First-principles data

PdNi2AgSn2 (Cmmm), +2.4% biaxial strain in the (100) plane | optB88-vdW | lowest q = 0 optical phonon frequency ν_opt (minus sign if imaginary) 19.02 1/cm
ordered Rb0.75Na0.25I2 (Cm) | PET-OMAD-S (machine-learned potential) (remark: without LO-TO splitting) | highest optical phonon frequency at Γ 160 1/cm
AlCrO2Cl2 (Pmm2) | r2SCAN+rVV10 (remark: doubtful) | electron band mass 1.74 m_0
MgSiPSb (Cc) | PBEsol+SOC | hole effective mass (harmonic mean over directions) 0.245 m_0
In4GeS3 (I4/mmm) | optB86b-vdW | density of states N(E) averaged over approximately EF ± 0.2 eV 0.259 states/eV per atom
Ba2ZrTiO6 (Fm-3m), +1.5% uniaxial strain along [111], other dimensions held | optB88-vdW | strain energy Es 2.907 meV per atom | longitudinal stress in uniaxial tension (+) or compression (−) 4.355 GPa
SrAgNiZn (R3m) | PBEsol+DMFT | largest long-lived d-shell local moment in the paramagnetic state 0.108 μB | largest instantaneous d-shell magnetic moment 0.910 μB | QP mass enhancement 1.258
ordered Mo0.5W0.5S3 (P4/n) | DFT-PBEsol (remark: doubtful: it relaxed to a cell whose proportions differ from the given one's by over 8%; without LO-TO splitting) | highest optical phonon frequency at Γ 547 1/cm
LaCuSn3 (I4mm) | hybrid DFT (HSE06) (remark: doubtful: it includes the strain energy of another functional's geometry) | formation enthalpy -0.38 eV per atom
Sc3BiSeTe5 (Cm) | rVV10 (remark: doubtful) | electron band mass 0.67 m_0
CaAg2La (Immm) | DFT-PBEsol | unit cell dimension a 5.223 Å | b 5.227 Å | lattice constant c 7.400 Å | ρ 6.489 g/cm³ | average nearest-neighbor distance ⟨dNN⟩ 3.197 Å | mean Ag–neighbor distance (8 nearest neighbors) 3.201 Å
Rb2LiMoF6 (Fm-3m) | MS0 | largest local spin magnetic moment μ_spin 2.564 μB
rhombohedral tungsten disulfide, -2.4% biaxial strain in the (0001) plane | r2SCANh | computed energy gap 1.71 eV; vs expt.: unstrained WS2 (3R, R3m): optical gap = 2.07 eV
α-germanium telluride (R3m), +3.6% shear strain between [11-20] and [1-100] | optPBE-vdW | strain energy Es 3.695 meV per atom | shear stress component 1.120 GPa
ordered Mg0.4Cd0.6O (I4/mmm) | DFT-PBEsol | volume per atom 11.9 Å³ per atom
YLiSe2 (P-3m1) | PET-OMat-S+D3(BJ) (machine-learned potential) (remark: without LO-TO splitting) | highest optical phonon frequency at Γ 354 1/cm
LaNi (C2/m) | PET-OMat-S (machine-learned potential) | volume per atom 26.2 Å³ per atom
silver fluoride (I4/mmm) | rVV10 | lowest q = 0 optical phonon frequency ν_opt (minus sign if imaginary) 19.51 1/cm
HfTaNb2N4 (P4mm) | PBEsol+DMFT (remark: doubtful: differences from other cells or methods may come from unequal k-meshes, smearings or other settings) | QP mass enhancement 1.071
MgY2SnO6 (R-3) | DFT (LDA) (remark: without LO-TO splitting) | highest optical phonon frequency at Γ 673 1/cm
HfNbCN (Pmma) | DFT-PBEsol | formation enthalpy -1.08 eV per atom
YAlC (Cmcm) | DFT-PBEsol | volume per atom 16.0 Å³ per atom
ordered NiAl0.5Ga0.5 (P4/mmm) | RPA@r2SCAN | formation enthalpy -0.49 eV per atom
Z-phase TaCrN (P4/nmm), +1% biaxial strain in the (100) plane | DFT-PBEsol | lowest q = 0 optical phonon frequency ν_opt (minus sign if imaginary) 106.2 1/cm